Computed values

crystal, space group, theory, remark, result
ScNbBeSi, Amm2, r²SCAN, -, ω_max(Γ) without LO-TO splitting 595 cm^-1; lowest optical phonon frequency 211 cm^-1; RMS phonon frequency 334 cm^-1
hexagonal BaHgO2, P-6m2, HSE06, -, magnetic moment 0.0 μB per atom
trigonal Ge2TaSe4, P3m1, r²SCAN, -, ΔEf -0.5 eV per atom
Rb2WSe4, Pnma, r2SCAN+rVV10, -, magnetic moment 0.0 μB per atom
CsCuIn2S4, P-4m2, r2SCAN+rVV10, -, ΔEf -0.9 eV per atom
rhombohedral K2Sb, R-3m, r2SCAN+rVV10, -, crystal density 2.80 g/cm^3; cohesive energy of the solid 2.10 eV per atom
monoclinic Lu2(CN2)Br4, C2/m, r²SCAN, -, optical permittivity ε_opt 3.40
hexagonal TcMnAs, P-62m, r²SCAN, -, ΔEf -0.3 eV per atom
MgCdSi2As4, I-4, r2SCAN+rVV10, -, frequency of the softest optical mode at the Brillouin-zone center 63 cm^-1; highest zone-centre vibrational frequency including the LO shift 412 cm^-1
trigonal InGaS3, P-3m1, r2SCAN+rVV10, or more, hole effective mass in the heaviest direction 50 m_0
orthorhombic ZrIrSi, Pnma, r²SCAN, -, magnetic moment 0.0 μB per atom
cubic Li2MgIn, Fm-3m, r²SCAN, -, volume 19 Å^3/atom